Calculated properties

Within r2SCAN + Landauer transport, O at the (310)[001] Σ5 STGB of bcc W (interstitial, 6.3 solute atoms per nm²) (remark: this method missed its lab check on pure metals' clean boundaries; the solute changed the boundary's structure; may not be converged) is found to have a Δγ_GB (specific resistance change from the clean GB) of 0.94 fΩ m², a Sharvin-corrected specific resistance of 2.07 fΩ m², an electron reflection coefficient R (mean) of 64.3 % and a G/A (Landauer) of 0.3106 ×10¹⁵ S/m².

a 4-layer stack of GaSe in AbbA BccB CaaC BccB stacking (sites lettered from the bottom, anions in capitals) was studied in optB86b-vdW (remark: not checked against measurements), where its vacuum-aligned VBM (upper-side vacuum) equals -5.389 eV and its conduction band minimum relative to the top vacuum level equals -4.285 eV.

The etch step (*Si)2(*SiH)SiCl + Cl(g) → (*Si)(*SiH)SiCl2 + *Si• (Cl• breaking the Si-Si back bond) on Si(100)-(2×1), with one H on each dimer atom (1.18 nm² cell) was studied in rev-vdW-DF2//r2SCAN+rVV10 (remark: not checked against measurements; without the halogen atom's spin-orbit coupling), where its reaction energy with the separated reactants as the zero of energy equals -1.65 eV.

Within PBEsol on HSE06 geometries, Os incorporated on the Si sublattice in 4H-silicon carbide (4H polytype, charge -1, spin 1/2, on the hexagonal site of Si, about Cs symmetry, nucleus: Os with 4 C at 2.00 to 2.06 Å, part of the defect and with the most spin) is found to have a Voronoi atomic spin population ρ of 0.288 electrons.

Within harmonic transition-state theory on optB88-vdW//rev-vdW-DF2, the reaction Mo(CH2CHCH2)Cp(CO)2* + O* → Mo(CH2CHCH2)Cp(CO)* + CO2* on Mo(110) precovered with 4.6 O per nm² (1.75 nm² cell) (remark: the same calculation in rev-vdW-DF2 missed its lab check on clean surfaces' barriers; the barrier may be too high, as the path starts above the reactants' lowest state; may be too fast, as any rise to the separated fragments isn't counted) is found to have a log10(k_f/s⁻¹) at 200 °C, per site at unit coverages of -14.9, a log10(k_f/s⁻¹) at 300 °C, per site at unit coverages of -10.0 and a log10(k_f/s⁻¹) at 400 °C, per site at unit coverages of -6.6.

Within PBE0-D3(BJ)/SMD//B3LYP-D4, the aqueous cleavage of the Si-O bond of SiF3-OSi(OH)3 (a cluster model of SiO2) by H3PO4 (1 further explicit water, etchant at 1 mol/L, an alternative to the lowest path found, associative path) (remark: this method missed its lab check; rough, as a constrained structure stands in for a saddle) is found to have an effective activation Gibbs energy at 25 °C (maximum rise above the lowest preceding minimum, reactants included) of 50.4 kJ/mol.

A Ga atom (bonded to 4 O at 1.80 to 1.91 Å) in a-In-Ga-O (cation ratio In:Ga = 3:1) (defect-free, quenched sample 8) was studied in HSE06 on r2SCAN geometries (remark: such values missed their lab check; a learned potential made the glass), where its ⁷¹Ga QCC (C_Q) equals -26.1 MHz.

Within r2SCAN meta-GGA, an interstitial Ag solute atom in hydrogen-containing amorphous silicon nitride (SiN:H, 20% H) (charge +1, mean over cells) (remark: the glass is a bond-switching model) is found to have a Bader charge of Ag at the transition state of migration of 0.57 e, a total spin magnetic moment at the top of the migration barrier of 0.0 μB, a closest-atom distance from Ag in the transition-state configuration for migration of 1.83 angstrom and a saddle-point strain energy of the amorphous network during migration of 0.83 eV.